compound  space group  functional  result
Rb2MgHg2Se4  C2/m  r²SCAN+rVV10  average QTAIM atomic volume of Rb 27.8 Å3; average QTAIM atomic volume of Mg 7.1 Å3; average QTAIM atomic volume of Hg 24.3 Å3; average QTAIM atomic volume of Se 36.4 Å3
Ag3Al4  #160  DFT-r2SCAN  average QTAIM atomic volume of Ag 18.9 Å3; average QTAIM atomic volume of Al 14.6 Å3
Tl2CuAsO4  #4  DFT-r2SCAN  average QTAIM atomic volume of Tl 29.2 Å3; average QTAIM atomic volume of Cu 14.9 Å3; average QTAIM atomic volume of As 7.7 Å3; average QTAIM atomic volume of O 15.1 Å3
SrMgSn2  P4/mmm  DFT-r2SCAN  average QTAIM atomic volume of Sr 19.1 Å3; average QTAIM atomic volume of Mg 11.3 Å3; average QTAIM atomic volume of Sn 39.9 Å3
La2Ni4ZnP3  #115  DFT-r2SCAN  average QTAIM atomic volume of La 19.4 Å3; average QTAIM atomic volume of Ni 12.7 Å3; average QTAIM atomic volume of Zn 13.1 Å3; average QTAIM atomic volume of P 17.7 Å3
RhIr3  #139  DFT-r2SCAN  average QTAIM atomic volume of Rh 12.7 Å3; average QTAIM atomic volume of Ir 14.5 Å3
Ta2NiAl3  #166  DFT-r2SCAN  average QTAIM atomic volume of Ta 18.0 Å3; average QTAIM atomic volume of Ni 24.1 Å3; average QTAIM atomic volume of Al 9.2 Å3
CrTi3Te6  #148  DFT-r2SCAN  average QTAIM atomic volume of Cr 13.0 Å3; average QTAIM atomic volume of Ti 11.5 Å3; average QTAIM atomic volume of Te 35.8 Å3
VMnPd4  Pmmm  DFT-r2SCAN  average QTAIM atomic volume of V 10.4 Å3; average QTAIM atomic volume of Mn 11.2 Å3; average QTAIM atomic volume of Pd 16.6 Å3
Mg6AgGa5  Cmmm  DFT-r2SCAN  average QTAIM atomic volume of Mg 6.6 Å3; average QTAIM atomic volume of Ag 30.4 Å3; average QTAIM atomic volume of Ga 30.0 Å3
AgTeSe2  P4/mmm  r²SCAN+rVV10  average QTAIM atomic volume of Ag 19.5 Å3; average QTAIM atomic volume of Te 25.0 Å3; average QTAIM atomic volume of Se 24.6 Å3
La2YSn7  #65  DFT-r2SCAN  average QTAIM atomic volume of La 24.4 Å3; average QTAIM atomic volume of Y 17.0 Å3; average QTAIM atomic volume of Sn 31.0 Å3
Ni5ZrO4(BO3)2  #26  r²SCAN+U  average QTAIM atomic volume of Ni 8.9 Å3; average QTAIM atomic volume of Zr 9.7 Å3; average QTAIM atomic volume of B 1.6 Å3; average QTAIM atomic volume of O 12.1 Å3
RbInBr3  #147  r²SCAN+rVV10  average QTAIM atomic volume of Rb 28.7 Å3; average QTAIM atomic volume of In 21.3 Å3; average QTAIM atomic volume of Br 41.0 Å3
Sr2BiIrO6  #14  DFT-r2SCAN  average QTAIM atomic volume of Sr 16.4 Å3; average QTAIM atomic volume of Bi 16.7 Å3; average QTAIM atomic volume of Ir 11.5 Å3; average QTAIM atomic volume of O 13.6 Å3
Y2NiRh4B4  #69  DFT-r2SCAN  average QTAIM atomic volume of Y 14.2 Å3; average QTAIM atomic volume of Ni 12.4 Å3; average QTAIM atomic volume of Rh 16.4 Å3; average QTAIM atomic volume of B 9.0 Å3
BaPdZn  P63/mmc  DFT-r2SCAN  average QTAIM atomic volume of Ba 28.2 Å3; average QTAIM atomic volume of Pd 30.1 Å3; average QTAIM atomic volume of Zn 21.7 Å3
KLiSr2I6  #146  r²SCAN+rVV10  average QTAIM atomic volume of K 21.9 Å3; average QTAIM atomic volume of Li 4.5 Å3; average QTAIM atomic volume of Sr 20.9 Å3; average QTAIM atomic volume of I 57.7 Å3
SrAg3Ga3  P21/m  DFT-r2SCAN  average QTAIM atomic volume of Sr 20.4 Å3; average QTAIM atomic volume of Ag 21.1 Å3; average QTAIM atomic volume of Ga 20.8 Å3
Ti3FePt12  P4/mmm  DFT-r2SCAN  average QTAIM atomic volume of Ti 8.7 Å3; average QTAIM atomic volume of Fe 9.8 Å3; average QTAIM atomic volume of Pt 16.9 Å3
Eu2Mn(BO3)2  C2/m  r²SCAN+U  average QTAIM atomic volume of Eu 17.4 Å3; average QTAIM atomic volume of Mn 9.7 Å3; average QTAIM atomic volume of B 1.6 Å3; average QTAIM atomic volume of O 13.6 Å3
MgIr2Si2  #139  DFT-r2SCAN  average QTAIM atomic volume of Mg 6.3 Å3; average QTAIM atomic volume of Ir 24.1 Å3; average QTAIM atomic volume of Si 12.1 Å3
beta-vanadium oxyphosphate  -  DFT-r2SCAN  average QTAIM atomic volume of V 6.6 Å3; average QTAIM atomic volume of P 2.7 Å3; average QTAIM atomic volume of O 14.8 Å3
Rb3Cd2Br3Cl4  #71  r²SCAN+rVV10  average QTAIM atomic volume of Rb 29.8 Å3; average QTAIM atomic volume of Cd 15.7 Å3; average QTAIM atomic volume of Br 36.0 Å3; average QTAIM atomic volume of Cl 35.0 Å3